dangling bond on a silicon atom with two nitrogen and one oxygen nearest neighbors, in the vicinity of the Si4O5N2/Si(001) interface (1.9 Å into the amorphous Si4O5N2 from interface 1, total charge 0, reaction: Si• + NH3 → Si-NH2 + H) was studied in HSE06 hybrid DFT (remark: one path at one site in one model; the bonds that change differ from those named; the released atom ends up bonded, not free; not checked against measurements), where its reverse barrier equals 1.22 eV.
Within PBE0-D3(BJ)//ωB97X-D3(BJ), the gas-phase dissociative electron attachment e⁻ + SiH3(dmp) → SiH2(dmp) + H⁻ (dmp: 3-dimethylaminopropyl) (remark: not checked against measurements) is found to have a thermochemical threshold energy at 0 K of 3.03 eV.